First-principles data

| Compound | Symmetry | System | experiment | Theory | Remark | ΔE$_f$ [eV atom⁻¹] |
|---|---|---|---|---|---|---|
| Ba$_2$ZrSnO$_6$ (barium zirconium tin oxide) | P4/mmm | - | - | r²SCAN | doubtful: it includes the strain energy of another functional's geometry | -3.11 |
| InAlSb$_2$ (indium aluminum antimonide) | Pmm2 | - | - | revTPSS | doubtful: it includes the strain energy of another functional's geometry | 0.05 |
| LaPt2Si2 | P4/nmm | - | - | GGA-PBEsol | doubtful: it includes the strain energy of another functional's geometry | -1.14 |
| CuGaSeTe | I2$_1$2$_1$2$_1$ | - | - | LDA | - | -0.32 |
| Tb$_2$Co$_{12}$P$_7$ (terbium cobalt phosphide) | P-6 | - | - | GGA-PBE | - | -0.81 |
| NaBiO$_2$ (sodium bismuth oxide) | C2/c | - | - | revPBE | doubtful: it includes the strain energy of another functional's geometry | -1.27 |
| SnWS$_3$Se | Ima2 | - | - | SevenNet-0 (machine-learned potential) | - | -0.50 |
| Li-Rh-In compound LiRhIn$_2$ | Fm-3m | - | - | vdW-DF | - | -0.34 |
| PtHgIn | P3m1 | P3m1 order with 33% unlike pairs | - | optB88-vdW | - | -0.18 |
| ZrTaSi$_2$ (zirconium tantalum silicide) | Pmmm | - | - | r²SCAN | doubtful: it includes the strain energy of another functional's geometry | -0.34 |
| Hf$_3$VO$_8$ (hafnium vanadium oxide) | Pmmm | - | - | r²SCAN | doubtful: it includes the strain energy of another functional's geometry | -3.43 |
| NbW2C3 | P63/mmc | - | - | PW91 | - | -0.13 |
| CuGeO2 | P4/nmm | - | - | MACE-MPA-0 (machine-learned potential) | - | -0.91 |
| ScInN$_2$ (scandium indium nitride) | C2/m | - | - | r²SCAN | - | -1.04 |
| Cr$_3$GeO$_8$ | Pmmm | - | - | GGA-PBE | - | -1.81 |
| K$_4$ZnBiAs (potassium zinc bismuth arsenide) | R3m | - | - | GGA-PBE | - | -0.41 |
| Pt7PdGeSi7 | Pm | - | - | r²SCAN | - | -0.64 |
| PbZrO$_3$ (lead zirconium oxide) | Pnma | - | - | MACE-MPA-0 (machine-learned potential) | doubtful | -2.59 |
| 1T-TiTe$_2$ | P-3m1 | - | formation enthalpy = -50.9 kcal/mol | PBE+D3(BJ) | - | -0.70 |
| HfZr$_2$TiSi$_8$ (hafnium zirconium titanium silicide) | Amm2 | - | - | r²SCAN | doubtful: it includes the strain energy of another functional's geometry | -0.59 |
| Li$_8$PbGeO$_8$ | Amm2 | - | - | LDA | doubtful: it includes the strain energy of another functional's geometry | -2.00 |
| SnSi3CGe3 | Pmm2 | - | - | GGA-PBEsol | - | 0.25 |
| AuBiSe$_2$ (gold bismuth selenide) | R-3m | - | - | r²SCAN | - | -0.13 |
| NiAgCu4 | R-3m | - | - | vdW-DF-cx | doubtful: it relaxed to a cell whose proportions differ from the given one's by over 8% | 0.62 |
| InGa2Al2As5 | Cm | - | - | LDA | - | -0.37 |
| Sr2RuSnO6 | I4/m | - | - | GGA-PBEsol | - | -2.04 |
| TiHf$_3$Se$_4$Te$_4$ | P3m1 | - | - | SevenNet-l3i5 (machine-learned potential) | doubtful: it includes the strain energy of another functional's geometry | -1.04 |
| Li$_2$TlVO$_4$ (lithium thallium vanadium oxide) | P2/c | - | - | PBE+U | - | -1.95 |
| Al4PAs2Sb | P3m1 | - | - | GGA-PBEsol | - | -0.35 |
| Ga$_2$Al$_3$Sb$_5$ (gallium aluminum antimonide) | R3m | - | - | PET-OMAD-S (machine-learned potential) | - | -0.12 |
| Zr-Ti-Ir compound ZrTiIr$_4$ | F-43m | - | - | r²SCAN | doubtful: it includes the strain energy of another functional's geometry | -0.60 |
| NaAgFBr | R3m | - | - | WC | - | -1.34 |